- CsNaLaF5 [C2/c]: r²SCAN energy offset between the first and second valence bands 0.00 eV
- weberite Cd2Sb2O7: r²SCAN energy offset between the first and second valence bands 0.13 eV
- C2H6O2N4 [P2_1/c]: r2SCAN+rVV10 energy offset between the first and second valence bands 0.02 eV
- Sm(OH)2Br [P2_1/m]: r2SCAN+rVV10 energy offset between the first and second valence bands 0.05 eV
- RaBi2F8 [C2/m]: r²SCAN energy offset between the first and second valence bands 0.35 eV
- RbAg2YCl6 [R3]: r2SCAN+rVV10 energy offset between the first and second valence bands 0.00 eV
- Ba2CaSnS4 [P2/m]: r2SCAN+rVV10 energy offset between the first and second valence bands 1.33 eV
- Rb4B9Se9 [P-1]: r²SCAN energy offset between the first and second valence bands 0.05 eV
- MgNbRuGa [F-43m]: r²SCAN energy offset between the first and second valence bands 0.00 eV
- BiReO4(OH)2 [P1]: r²SCAN energy offset between the first and second valence bands 0.49 eV
- TiRhAs [F-43m]: r²SCAN energy offset between the first and second valence bands 0.00 eV
- C4H12BrN [P4/nmm]: r2SCAN+rVV10 energy offset between the first and second valence bands 0.00 eV
- Rb4MgBr6 [R-3c]: r2SCAN+rVV10 energy offset between the first and second valence bands 0.00 eV
- C18H32Cl2N12O4Zn [P-1]: r2SCAN+rVV10 energy offset between the first and second valence bands 0.00 eV
- NaCa2LaS4 [P2/m]: r²SCAN energy offset between the first and second valence bands 0.00 eV
- BaTm2O4 [Pnma]: r²SCAN energy offset between the first and second valence bands 0.00 eV
- Fr2NaSbF6 [Fm-3m]: r²SCAN energy offset between the first and second valence bands 2.69 eV
- C16H48Si8 [P-1]: r2SCAN+rVV10 energy offset between the first and second valence bands 0.42 eV
- Zn4OS3 [P-43m]: r²SCAN energy offset between the first and second valence bands 0.00 eV
- C17H16O5 [P-1]: r2SCAN+rVV10 energy offset between the first and second valence bands 0.17 eV
- K2NaNpO5 [Immm]: r²SCAN energy offset between the first and second valence bands 0.27 eV
- Tl2TeI2Br4 [I4/m]: r2SCAN+rVV10 energy offset between the first and second valence bands 0.59 eV
- kröhnkite-type Na2Cd(SeO4)2·2H2O: r²SCAN energy offset between the first and second valence bands 0.00 eV
- WMo3S8 [P-6m2]: r2SCAN+rVV10 energy offset between the first and second valence bands 0.09 eV
- ScAlSe3 [Pnma]: r2SCAN+rVV10 energy offset between the first and second valence bands 0.00 eV
- AuInI4 [I-4]: r2SCAN+rVV10 energy offset between the first and second valence bands 0.00 eV
- CaSi2B2O8 [Pnma]: r²SCAN energy offset between the first and second valence bands 0.00 eV
- olivine Li2ZnCl4: r²SCAN energy offset between the first and second valence bands 0.00 eV
- Ra2SbI [R-3m]: r2SCAN+rVV10 energy offset between the first and second valence bands 0.00 eV
- CsRb5Br6 [C2/m]: r2SCAN+rVV10 energy offset between the first and second valence bands 0.00 eV
- Rb3K2CuAs2 [R-3m]: r2SCAN+rVV10 energy offset between the first and second valence bands 0.00 eV
- NaAg2AsS4 [I-42m]: r²SCAN energy offset between the first and second valence bands 0.22 eV